Formula & Symmetry & Case & Functional & Remark & Result \\
\hline
GaMe3 adsorbed on bare monoclinic HfO2(-111) & - & non-dissociative adsorption, θ = 0.76 nm⁻² & rev-vdW-DF2//r2SCAN+rVV10 & not checked against measurements & adsorption energy, negative when adsorption is favourable -1.21 eV \\
free pair of neutral antimony and platinum atoms & - & lowest electronic state found, classical scattering, repulsive part of the potential, vs. center-of-mass energy & scalar-relativistic CCSD(T) & not checked against measurements & momentum transfer cross-section σmt at a collision energy of 100 eV 5.71 Å²; momentum transfer cross-section σmt at a collision energy of 300 eV 3.81 Å² \\
gas-phase dissociative ionization e⁻ + ZnMe2(SMe2) → ZnMe2⁺ + Me2S + 2 e⁻ & - & - & ωB97M-V//ωB97X-D3(BJ) & not checked against measurements & 0 K thermochemical threshold energy 9.25 eV \\
thermal ALD process for Mo₃Si with MoCl₄ as the first precursor and SiH₂Cl₂ as the second reactant on Si-terminated Mo₃Si(110) & - & doses: 10 Pa for 2 s then 100 Pa for 10 s, with 5 s purges & a mean-field microkinetic model on r2SCAN+rVV10//rev-vdW-DF2 (worse than guessing on published processes) & this model missed its lab check; some by-products' volatility is assumed; self-limited growth, off the film's composition; the amount may depend on the film's assumed reach & net growth per cycle (GPC) of Mo at 300 °C 24 atoms/nm²; net growth per cycle (GPC) of Si at 300 °C 49 atoms/nm²; net growth per cycle (GPC) of Mo at 400 °C 26 atoms/nm²; net growth per cycle (GPC) of Si at 400 °C 51 atoms/nm² \\
aqueous wet-etch step in which HF breaks the Ge-H bond of GeH(GeH₃)(OH)-H (a cluster model for germanium) & - & 3 extra explicit H2O, [etchant] = 1 M, direct route, no adduct & ωB97M-V/SMD//B3LYP-D4 & this method missed its lab check; ωB97M-V's barriers for Ge and SiGe are far above those from measured etch rates & gas-phase electronic contribution to the activation free energy at 25 °C 92.3 kJ/mol; implicit solvation contribution to the free energy barrier at 25 °C -9.7 kJ/mol; zero-point correction to the Gibbs free energy barrier at 25 °C -4.9 kJ/mol; thermal correction to ΔH‡ at 25 °C (ZPE not included) 1.9 kJ/mol; entropic barrier −TΔS‡ at 25 °C 45.0 kJ/mol \\
amorphous SiO2 with 4.1 OH per nm² & - & reaction Mo(CO)6 → Mo(CO)5* + CO at a full inhibitor layer of butanoic acid (bound by nPrCOOH + OH* → C4H7O2* + H2O; 3.4 per nm²), 1.45 nm² cell, gas at 10 Pa & transition-state theory on HSE06-D3(BJ)//r2SCAN+rVV10 & not checked against measurements; one patch of a glass that a learned potential made; the slab has a lower form; with estimated vibrations & lg(r_net / s⁻¹) per site, competing pathways excluded, T = 150 °C -13.0; lg(r_net / s⁻¹) per site, competing pathways excluded, T = 250 °C -10.6; lg(r_net / s⁻¹) per site, competing pathways excluded, T = 350 °C -9.0 \\
wurtzite GaN & P63mc & Sn on Ga's site, charge +1, no free-carrier scattering, 1e20 defects/cm³ & PBEsol (partly with r2SCAN force constants) + T-matrix and Boltzmann transport & the same calculation in r2SCAN missed its lab check on dopants that give free carriers & mode-averaged phonon scattering rate at 1 THz due solely to defect-induced mass disorder 0.026 ns⁻¹; mode-averaged phonon scattering rate at 1.5 THz due solely to defect-induced mass disorder 0.15 ns⁻¹; mode-averaged phonon scattering rate at 2 THz due solely to defect-induced mass disorder 0.55 ns⁻¹; mode-averaged phonon scattering rate at 3 THz due solely to defect-induced mass disorder 5.6 ns⁻¹; mode-averaged phonon scattering rate at 4 THz due solely to defect-induced mass disorder 41 ns⁻¹; mode-averaged phonon scattering rate at 6 THz due solely to defect-induced mass disorder 19 ns⁻¹ \\
non-crystalline In–Ga–Zn oxide with [In]:[Ga]:[Zn] = 5:1:3 & - & O atom (bonded to 2 In and 2 Zn; 2.51 Å from the defect) at interstitial H (charge +1; as a hydroxyl; nearest metals Ga at 2.4 Å, Zn at 2.5 Å, Zn at 2.6 Å, Zn at 3.1 Å and Ga at 3.2 Å) & HSE06 on r2SCAN geometries & such values missed their lab check; a learned potential made the glass; includes a lasting rearrangement of the glass; the sign means little, as η is near 1 & ¹⁷O NMR quadrupolar coupling parameter C_Q 1.29 MHz \\